O<sub>5</sub>TiW in #26 was studied in LDA, where its calculated band gap equals 0.7 eV. Within HSEsol, indium fluoride in #221 is found to have a calculated band gap of 5.7 eV. Measurements on InF3 (R-3c) find a band gap of 8.2 eV.